Calculated properties

- ZnGaInO4 [P2/m], zinc vacancy (VZn), Ga and Zn ordered in rows, charge +1, spin 1/2, about C1 symmetry, nucleus: Ga with 5 O at 1.86 to 2.07 Å, 2.88 Å from the atom with the most spin: HSE (remark: the state is in doubt) e²qQ/h for ⁶⁹Ga 31.0 MHz, electric field gradient asymmetry parameter 0.45, atomic spin population (Voronoi partitioning) -0.001 electrons, integrated s spin density inside the atomic PAW sphere -0.002 electrons, p-orbital spin population in the atom's PAW sphere -0.003 electrons, Nd↑ − Nd↓ in the atom's PAW sphere 0.001 electrons
- α-GaN, arsenic-for-nitrogen substitution (AsN), charge +1, spin 1/2, about C1 symmetry, nucleus: Ga with 4 N at 1.96 to 1.97 Å, 3.27 Å from the atom with the most spin: r2SCAN on HSE06 geometries (remark: the sign means little, as η is near 1) e²qQ/h for ⁶⁹Ga -3.73 MHz
- β-Ga2O3 [C2/m], manganese-for-gallium substitution (MnGa), charge 0, spin 2, on the Ga site with 6 O at a mean 2.00 Å, about C1 symmetry, nucleus: Ga with 4 O at 1.83 to 1.87 Å, 3.31 Å from the atom with the most spin: r2SCAN on HSE06 geometries e²qQ/h for ⁶⁹Ga 15.5 MHz, atomic spin population (Voronoi partitioning) 0.005 electrons
- bixbyite In2O3 [Ia-3], Ga on In's site, charge +1, spin 1/2, on the In site with 6 O at a mean 2.18 Å, about C1 symmetry, nucleus: Ga with 6 O at 1.97 to 2.13 Å, part of the defect, 2.13 Å from the atom with the most spin: HSE e²qQ/h for ⁶⁹Ga 13.9 MHz, electric field gradient asymmetry parameter 0.42, atomic spin population (Voronoi partitioning) -0.007 electrons, integrated s spin density inside the atomic PAW sphere -0.003 electrons, p-orbital spin population in the atom's PAW sphere -0.005 electrons, Nd↑ − Nd↓ in the atom's PAW sphere -0.001 electrons